Task: estimate the r2SCAN result for La on Al's site in α-Al2O3 (R-3c) (in its lowest form at each charge) (remark: not checked against measurements).
Answer: lowest eigenvalue of the elastic dipole tensor in charge state 0 (positive for lattice expansion) 18.4 eV, intermediate eigenvalue of the elastic dipole tensor in charge state 0 (positive for lattice expansion) 35.2 eV and maximum eigenvalue of the elastic dipole tensor Pij for q = 0 (positive = expansive) 35.2 eV

Q: What does HSE06 give for a copper-on-gallium substitution paired with a silicon-on-gallium substitution in zinc-blende gallium arsenide (energetically preferred configuration in each charge state)?
A: The lowest principal value of the force dipole tensor at defect charge q = -1, Fermi level at the top of the valence band (positive when it dilates the crystal) is -4.0 eV, the intermediate principal double-force moment of the defect (elastic dipole, positive = expansive), charge -1, Fermi level at the top of the valence band is -3.7 eV and the maximum eigenvalue of the elastic dipole tensor Pij for q = -1 and EF = E_VBM (positive = expansive) is -3.7 eV.

Task: estimate the HSE06 result for a nitrogen substitutional paired with an antimony substitutional in diamond cubic silicon (energetically preferred configuration in each charge state).
Answer: lowest eigenvalue of the elastic dipole tensor in charge state 0 (positive for lattice expansion) -14.4 eV, intermediate eigenvalue of the elastic dipole tensor in charge state 0 (positive for lattice expansion) -14.4 eV and maximum eigenvalue of the elastic dipole tensor Pij for q = 0 (positive = expansive) 7.2 eV

Q: What does r2SCAN give for the zirconium–vacancy pair in body-centered cubic tantalum (in the lowest-energy configuration along its migration path) (remark: the same calculation in PBEsol missed its lab check)?
A: The P_min, lowest principal value of the elastic dipole tensor Pij (P > 0 for expansion) is -9.1 eV, the intermediate eigenvalue of the elastic dipole tensor (positive for lattice expansion) is -3.7 eV and the P1 (elastic dipole principal values ordered P1 ≥ P2 ≥ P3, positive for dilatation of the crystal) is -3.7 eV.

Q: What does HSE06 give for a carbon-on-silicon antisite paired with a carbon-on-silicon antisite in 4H-silicon carbide (energetically preferred configuration in each charge state) (remark: not checked against measurements)?
A: The lowest principal value of the force dipole tensor at defect charge q = +2, Fermi level at the top of the valence band (positive when it dilates the crystal) is -34.0 eV, the intermediate principal double-force moment of the defect (elastic dipole, positive = expansive), charge +2, Fermi level at the top of the valence band is -24.4 eV and the maximum eigenvalue of the elastic dipole tensor Pij for q = +2 and EF = E_VBM (positive = expansive) is -7.5 eV.

Task: estimate the HSE06 result for a hafnium-on-silicon substitution paired with a hafnium-on-silicon substitution in alpha-quartz silica (energetically preferred configuration in each charge state) (remark: the supercell may bias an open shell's anisotropy; depends on the cell's size; not checked against measurements).
Answer: lowest principal value of the force dipole tensor at defect charge q = +1, Fermi level at the top of the valence band (positive when it dilates the crystal) -3.6 eV, intermediate principal double-force moment of the defect (elastic dipole, positive = expansive), charge +1, Fermi level at the top of the valence band 1.8 eV and maximum eigenvalue of the elastic dipole tensor Pij for q = +1 and EF = E_VBM (positive = expansive) 12.6 eV

Q: What does DD-r2SCAN give for Li on Ga's site next to Si on Ga's site in wurtzite GaN (P63mc) (in its lowest form at each charge) (remark: not checked against measurements)?
A: The lowest principal value of the force dipole tensor at defect charge q = +1, Fermi level at the top of the valence band (positive when it dilates the crystal) is -6.2 eV, the intermediate principal double-force moment of the defect (elastic dipole, positive = expansive), charge +1, Fermi level at the top of the valence band is -3.0 eV and the maximum eigenvalue of the elastic dipole tensor Pij for q = +1 and EF = E_VBM (positive = expansive) is 2.2 eV.

Task: estimate the DD-r2SCAN result for the bismuth–vacancy pair in diamond-cubic germanium (energetically preferred configuration in each charge state).
Answer: lowest eigenvalue of the elastic dipole tensor in charge state 0 (positive for lattice expansion) -4.0 eV, intermediate eigenvalue of the elastic dipole tensor in charge state 0 (positive for lattice expansion) -0.5 eV and maximum eigenvalue of the elastic dipole tensor Pij for q = 0 (positive = expansive) 0.4 eV

Q: What does HSE06 give for a sulfur-on-nitrogen substitution paired with a silicon-on-aluminum substitution in w-aluminum nitride (energetically preferred configuration in each charge state) (remark: not checked against measurements)?
A: The lowest principal value of the force dipole tensor at defect charge q = +1, Fermi level at the top of the valence band (positive when it dilates the crystal) is 8.9 eV, the intermediate principal double-force moment of the defect (elastic dipole, positive = expansive), charge +1, Fermi level at the top of the valence band is 11.1 eV and the maximum eigenvalue of the elastic dipole tensor Pij for q = +1 and EF = E_VBM (positive = expansive) is 21.8 eV.

Q: What does HSE06 give for a germanium-on-yttrium substitution paired with a germanium-on-yttrium substitution in bixbyite yttrium oxide (energetically preferred configuration in each charge state) (remark: not checked against measurements)?
A: The lowest principal value of the force dipole tensor at defect charge q = -2, Fermi level at the top of the valence band (positive when it dilates the crystal) is 4.0 eV, the intermediate principal double-force moment of the defect (elastic dipole, positive = expansive), charge -2, Fermi level at the top of the valence band is 8.8 eV and the maximum eigenvalue of the elastic dipole tensor Pij for q = -2 and EF = E_VBM (positive = expansive) is 15.1 eV.

Task: estimate the r2SCAN result for an arsenic substitutional paired with a carbon interstitial in diamond (carbon) (energetically preferred configuration in each charge state).
Answer: lowest eigenvalue of the elastic dipole tensor in charge state 0 (positive for lattice expansion) 35.5 eV, intermediate eigenvalue of the elastic dipole tensor in charge state 0 (positive for lattice expansion) 47.9 eV and maximum eigenvalue of the elastic dipole tensor Pij for q = 0 (positive = expansive) 96.0 eV

Q: What does r2SCAN give for Ba on Hf's site next to Sn on Hf's site in monoclinic HfO2 (P21/c) (in its lowest form at each charge) (remark: not checked against measurements)?
A: The lowest principal value of the force dipole tensor at defect charge q = -2, Fermi level at the top of the valence band (positive when it dilates the crystal) is 18.3 eV, the intermediate principal double-force moment of the defect (elastic dipole, positive = expansive), charge -2, Fermi level at the top of the valence band is 24.8 eV and the maximum eigenvalue of the elastic dipole tensor Pij for q = -2 and EF = E_VBM (positive = expansive) is 43.7 eV.

Q: What does DD-r2SCAN give for a lanthanum-on-zirconium substitution paired with a titanium-on-hafnium substitution in ordered Hf0.5Zr0.5O2 (Pc) (ordered alloy, lowest-energy configuration for each charge state) (remark: not checked against measurements)?
A: The lowest principal value of the force dipole tensor at defect charge q = -1, Fermi level at the top of the valence band (positive when it dilates the crystal) is 10.2 eV, the intermediate principal double-force moment of the defect (elastic dipole, positive = expansive), charge -1, Fermi level at the top of the valence band is 13.0 eV and the maximum eigenvalue of the elastic dipole tensor Pij for q = -1 and EF = E_VBM (positive = expansive) is 19.1 eV.

Q: What does HSE06 give for interstitial Ga in wurtzite BeO (P63mc) (in the lowest form on its migration path) (remark: not checked against measurements)?
A: The lowest principal value of the force dipole tensor at defect charge q = +3, Fermi level at the top of the valence band (positive when it dilates the crystal) is 16.5 eV, the intermediate principal double-force moment of the defect (elastic dipole, positive = expansive), charge +3, Fermi level at the top of the valence band is 18.9 eV and the maximum eigenvalue of the elastic dipole tensor Pij for q = +3 and EF = E_VBM (positive = expansive) is 35.8 eV.

Task: estimate the DD-r2SCAN result for Cr on Al's site in rhombohedral LaAlO3 (R-3c) (in its lowest form at each charge) (remark: rough, as the host's stress is far from linear; the supercell may bias an open shell's anisotropy; not checked against measurements).
Answer: lowest eigenvalue of the elastic dipole tensor in charge state 0 (positive for lattice expansion) 5.3 eV, intermediate eigenvalue of the elastic dipole tensor in charge state 0 (positive for lattice expansion) 6.4 eV and maximum eigenvalue of the elastic dipole tensor Pij for q = 0 (positive = expansive) 6.4 eV

Task: estimate the r2SCAN result for an aluminum-on-zirconium substitution paired with a tantalum-on-zirconium substitution in monoclinic zirconia (energetically preferred configuration in each charge state) (remark: not checked against measurements).
Answer: lowest eigenvalue of the elastic dipole tensor in charge state 0 (positive for lattice expansion) -20.2 eV, intermediate eigenvalue of the elastic dipole tensor in charge state 0 (positive for lattice expansion) -11.9 eV and maximum eigenvalue of the elastic dipole tensor Pij for q = 0 (positive = expansive) -5.6 eV